* PtAl2 (Fm-3m), Ta migration by the vacancy mechanism, on Al's site, paired with a vacancy of Al, rich limits set by the pure elements or spontaneous vacancies, ignoring other compounds: PBEsol on r2SCAN geometries (remark: the same calculation in r2SCAN missed its lab check; diffusion in real samples may be far faster) diffusion activation energy at the equilibrium vacancy concentration under Pt-rich conditions 2.43 eV, diffusion activation energy at the equilibrium vacancy concentration under Al-rich conditions 3.73 eV
* an N dangling bond (backed by two Al and one Ga) with added F near the interface of SiO2 on the polar faces of Al0.25Ga0.75N, 1.0 Å into the Al0.25Ga0.75N from interface 2, the N face, (000-1), of Al0.25Ga0.75N against SiO2: HSE06 (remark: one site in one model; the site was built around H, so may be tight; a lower structure may be missing; not checked against measurements) binding energy of F relative to a free F atom (positive if bound), charge state 0 before and after binding 1.87 eV, energy gain upon attaching an isolated fluorine atom with the electron chemical potential at the VBM of Al0.25Ga0.75N 1.87 eV, energy cost of removing the bound F as a free atom with E_F at mid-gap of Al0.25Ga0.75N 1.79 eV
* alpha-cristobalite SiO2(101) with mixed OSiMe3/OH termination (2.4 and 2.4 groups/nm², respectively), band of the Si-O stretch of O bonded to Hf and Si (mixed with the Hf-O stretch of O bonded to Hf and Si; one mode per cell) at the reacting site after the step O-H* + HfCl4 → O-HfCl3* + HCl, 1.6 nm² surface cell: PBEsol (remark: such values missed their lab check in r2SCAN+rVV10; one of several forms of this termination; the product may have lower forms) harmonic frequency 961 cm-1
* bare Mo(110) slab, surface Mo atom (bonded to 10 Mo, and to O of the adsorbate; level with the adsorbate-free surface's top heavy atom; one of 2 alike) beside reacted SO2 (split into 2 × O (on Mo) and S (on Mo)), at a coverage of 0.89/nm²: r2SCAN+rVV10 (remark: other products may be lower) minimum bond distance r_min(Mo–Mo) 2.65 angstrom, maximum bond distance r_max(Mo–Mo) 3.15 angstrom, r(Mo_surf–O_ads) 1.99 angstrom
* bare RuAl(110) surface, ordered monolayer of the carboxylic acid C12H24O2 (R-COOH → RCOO* + ½ H2, R = undecyl), 3.19 molecules/nm², 2 per cell: optB88-vdW on rev-vdW-DF2 geometries (remark: not checked against measurements; r2SCAN+rVV10's magnetism here may be an artefact) SAM formation energy per molecule vs the unfunctionalized surface and gas-phase precursor (negative if exothermic) -2.53 eV
* wurtzite Zn0.67Mg0.33O with Ga on 4.17% of the cation sites and compensating vacancies on 2.08% of the cation sites, stress-free, one quasi-random Zn29Mg16Ga2O48 cell: LDA (remark: the same calculation in r2SCAN+rVV10 missed its lab check) basal-plane high-frequency permittivity ε_∞,11, 3 ∥ c 3.95, high-frequency dielectric constant parallel to the c axis 4.02
* homogeneous gas-phase protolytic reaction between Al(C2H5)2I and HI producing Al(C2H5)I2 and C2H6: PW6B95-D3(BJ)//ωB97X-D3(BJ) ΔH_r(T = 298 K) -157.1 kJ/mol
* rutile TiO2, Pt-for-Ti substitution, net spin moment: 1 μB for charge +1, 0 μB for charge 0: r2SCAN (remark: depends on the cell's size; the host also self-traps holes; such energies were too low in their lab check) vertical hole photoionization energy of the defect in charge state +1 0.81 eV
* F-doped (10-13)[1-210] symmetric tilt grain boundary in hcp Ru, solute in place of Ru, solute density per area 1.5 nm⁻²: PBEsol + Landauer transport (remark: the same calculation in r2SCAN missed its lab check on pure metals' clean boundaries; may not be converged) solute-induced increase in specific grain boundary resistance 0.102 fΩ m², resistance-area product 0.423 fΩ m², mean electron reflection probability 42.6 %, Landauer conductance per unit cross-sectional area 1.007 ×10¹⁵ S/m²
* polar o-HfO2 with 12.5% of the cations replaced by Ti, lattice-matched to the polar phase's (001) plane under -2% biaxial strain, own minimum-energy orientation, cation disorder from a single Hf28Ti4O64 SQS: r2SCAN+rVV10 (remark: not checked against measurements) energy above the polar Pca2_1 film -19.3 meV per formula unit
* C diffusion along the coincidence interface of Cu(111) with N-terminated TiN(111), matched at 4:3 surface cells, rotated by 30°, TiN strained by -2.4% and -2.4%: RPBE (remark: the same calculation in r2SCAN missed its lab check; an idealized interface) activation energy for diffusion along [-101] (including any defect formation energy) 1.02 eV, activation energy for diffusion along [1-21] (including any defect formation energy) 1.02 eV, activation energy in the easiest direction minus the bulk value -0.04 eV, E_a,gb(min) − E_a,bulk + ΔE_seg -0.31 eV
* Hf-doped Rh Σ5 (210)[001] symmetric tilt grain boundary (fcc), 1 solute atom per 0.81 nm²: r2SCAN (remark: this method missed its lab check) lowest segregation energy, referenced to a substitutional site in bulk Rh (negative values favour segregation) -0.46 eV
* vapour-phase ligand metathesis Pt(CH3)2(1,5-C8H12) + AlI3 → Pt(CH3)I(1,5-C8H12) + Al(CH3)I2, cod: 1,5-cyclooctadiene: ωB97X-D3(BJ) Pt–I internuclear separation for the new bond in the first-listed product 2.58 angstrom, BO_Mayer(Pt–I) of the new bond in product 1 0.80, first product's Hirshfeld charge on platinum 0.35 e, Al-C distance (new bond, second product) 1.93 angstrom, MBO(Al–C) for the new bond in the second product 1.14, partial atomic charge of aluminum in the second product (Hirshfeld method) 0.44 e
* anatase-type TiO2 with Ti-site co-doping by 1 Mg and 2 Sb per 16 formula units, energetically preferred among sampled configurations, mechanically free, C2 structure: r2SCAN+rVV10 (remark: not checked against measurements) min(a, b, c) 3.799 angstrom, second-longest lattice constant 3.799 angstrom, longest cell parameter 9.622 angstrom, V/Z 34.72 Å3, largest deviation of an atom from its ideal position 0.11 angstrom
* an NbOI2-type monolayer of NbOClI (Cl and I on alternate bridges, with the metals paired across Cl), relaxed from a polar start: r2SCAN (remark: the same calculation in r2SCAN+rVV10 missed its lab check) polar displacement of the metals along the metal-oxygen chain axis 0.127 angstrom
* Si0.5Ge0.5 biaxially strained to match the underlying Si(001) substrate, Ge atom (bonded to 2 Si at 2.38 Å and 2 Ge at 2.42 to 2.44 Å; 4.4 Å from the defect's centre; 0.7 Å into the Si0.5Ge0.5 from the interface) at interstitial H (charge -1; 0.5 Å into the Si from the interface) in a stack: PBEsol ΔSCF on HSE06 geometries (remark: atoms' shifts narrowly missed their lab check; one small model of the interface) Ge 2p CLS vs. the mean BE in the defect-free Si0.5Ge0.5 interior -0.17 eV, Ge 2p core-level shift in the initial-state approximation, relative to the average for atoms inside the Si0.5Ge0.5 in the absence of the defect -0.17 eV, core-hole screening term in the germanium 2p photoemission shift from the mean line inside the Si0.5Ge0.5 before the defect is introduced 0.00 eV